We ran DFT (r2SCAN) on the (110) surface of RhGaSb in #216 (t_film = 10.8 Å) and found that its work function is 4.70 eV. When TiMnAl₂ in #123 is calculated with hybrid DFT (HSE06), the D(E) averaged from about 0.2 eV below to about 0.2 eV above E_F is 0.390 states/eV per atom, the spin polarization ratio near the Fermi energy is -40.39 % and the largest single-site spin moment (m_max) is 3.686 μ_B. When VMo₂CrN₄ in #187 is calculated with DFT-PBEsol, the volume per atom is 8.9 Å³ per atom. We ran hybrid DFT (HSE06) on the (100) surface of SrLa₄Se₅ in #139 (t_film = 8.5 Å) and found that its calculated band gap is 0.00 eV. We ran DFT (r2SCAN) on Pd₂CuSn in #225 and found that its volume per atom is 15.4 Å³ per atom. We ran PET-OMAD-S (machine-learned potential) on Be₆Nb₈V in #127 (intermediate pair) and found that its pairwise interaction energy ΔE_int (positive = repulsive) is 0.001 eV. We ran DFT-PBEsol on Sc₂Rh₄ZnGa in #123 and found that its volume per atom is 14.6 Å³ per atom. We ran PET-OMAD-S (machine-learned potential) on Pd substituting for In in D019 Ti3In in P63/mmc (1 in 6) and found that its substitution energy E_sub is 0.15 eV. We ran revTPSS on a neutral aluminum vacancy (next to 1 As and 3 P) in In₂AlP₂As in #8 (36 atoms/cell) (remark: doubtful: the moment doesn't fit the electron count, so bands are partly filled on this k-mesh) and found that its total spin magnetic moment of the cell is 0.605 μ_B and its largest single-site spin moment (m_max) is 0.099 μ_B. When SrZnSn₂ in #11 is calculated with r²SCAN+D3(BJ)-ATM (remark: doubtful: it includes the strain energy of another functional's geometry), the ΔH_f is -0.48 eV atom⁻¹. We ran optB88-vdW on neutral interstitial hafnium in Hf₃Si₂ in #127 (30 atoms/cell) and found that its D(E) averaged from about 0.4 eV below to about 0.4 eV above E_F is 0.499 states/eV per atom. We ran HSEsol on the (010) surface of PbCd₃Se₂Te₂ in #38 (t_film = 5.0 Å) and found that its calculated E_g^dir is 1.787 eV. We ran MS-PBEl on TaV2Ni6Zn3 in Cmmm and found that its volume per atom is 12.0 Å³ per atom. We ran hybrid DFT (HSE06) on the (100) surface of ZrRu₂Si₂ in #139 (t_film = 6.1 Å) and found that its work function is 4.68 eV. When Fe substituting for Mo (site 2 of 2) in Zn3Mo2O9 in P21/m (1 in 4) is calculated with DFT (r2SCAN), the unit-cell parameter a is 7.697 Å, the cell parameter along the b axis is 7.021 Å, the lattice parameter c is 8.216 Å, the ⟨d_NN⟩ (dopant site, 4-fold coordination) is 1.648 Å and the change in cell volume per atom is -3.410 %. When SnZnHg₂S₄ in #111 is calculated with N12, the hole effective mass (harmonic mean over directions) is 0.732 mₑ. We ran hybrid DFT (HSE06) on the (110) surface of Ir₈In in #139 (t_film = 11.6 Å) and found that its work function is 5.50 eV. We ran DFT (r2SCAN) on the (010) surface of YZrSe3 in P21/m (3.8 Å film) and found that its calculated band gap is 0.30 eV. We ran DFT (r2SCAN) on a bismuth-for-selenium substitution in Ag₂HgGeS₂Se₂ in #42 (1/8 substitution) and found that its unit-cell parameter a is 7.891 Å, its cell parameter along the b axis is 8.441 Å, its lattice parameter c is 11.98 Å, its ⟨d_NN⟩ (dopant site, 4-fold coordination) is 2.834 Å and its change in cell volume per atom is 0.447 %. We ran BEEF-vdW on a tellurium-for-sulfur substitution (next to 4 Cd) in CdHgSSe in #156 (1/9 substitution) (remark: doubtful: it includes the strain energy of another functional's geometry) and found that its substitution energy E_sub is 0.54 eV. When neutral interstitial zirconium in Na₂ZrF₆ in #162 (27 atoms/cell) is calculated with DFT (r2SCAN), the total spin magnetic moment of the cell is 2 μ_B. When a tin-for-silicon substitution in HfPtSi in #62 (1/8 substitution) is calculated with PET-OMat-S (machine-learned potential), the substitution energy E_sub is 1.80 eV. We ran HSE12s on the (001) surface of Co2Cu5 in C2/m (7.6 Å film) and found that its calculated band gap is 0.00 eV. When a neutral silicon vacancy in Zr₃FeAl₃Si₂ in #157 (27-site supercell, all Δμ = 0 relative to the elemental phases) is calculated with DFT (LDA) (remark: doubtful: it includes the strain energy of another functional's geometry), the ΔE_f is 2.67 eV. We ran BEEF-vdW on a (110) thin film of MgAgBi (~12 Å thick, outermost Ag replaced by Cu) and found that its D(E) averaged from about 0.2 eV below to about 0.2 eV above E_F is 0.168 states/eV per atom. We ran vdW-DF-cx on a neutral zirconium vacancy in ZrVO₄ in #13 (24 atoms/cell) and found that its total spin magnetic moment of the cell is 0.000 μ_B and its largest single-site spin moment (m_max) is 0.000 μ_B. We ran DFT (r2SCAN) on a neutral Sr vacancy in SrMg4Zn in Pmma (48-atom cell, from the pure elements) and found that its ΔE_f is 2.18 eV. We ran rVV10 on CuZrBr₆ in #5 and found that its largest single-site spin moment (m_max) is 0.416 μ_B. When a neutral magnesium antisite on the platinum site (site 3 of 5) in Mg₃Pt₁₂Ag in #123 (32 atoms/cell) is calculated with hybrid DFT (HSE06), the D(E) averaged from about 0.4 eV below to about 0.4 eV above E_F is 0.583 states/eV per atom. When Sb substituting for Sn (site 3 of 3) in PdSn4 in C2/m (1 in 24) is calculated with DFT (r2SCAN) (remark: doubtful: it includes the strain energy of another functional's geometry), the substitution energy E_sub is 0.15 eV. We ran DFT (LDA) on Y₂Ni₆B in #225 (remark: doubtful: the average over energy may be far from the value at the Fermi level itself, and can even change the other way) and found that its D(E) averaged from about 0.2 eV below to about 0.2 eV above E_F is 0.692 states/eV per atom. We ran TM on a tin-for-arsenic substitution (site 2 of 2) in Ti₃Ni₄As₄ in #121 (1/12 substitution) (remark: doubtful: the moment doesn't fit the electron count, so bands are partly filled on this k-mesh) and found that its calculated largest eigenvalue gap in the neighborhood of the Fermi level is 0.516 eV and its calculated gap between the highest occupied and lowest unoccupied levels is 0.000 eV.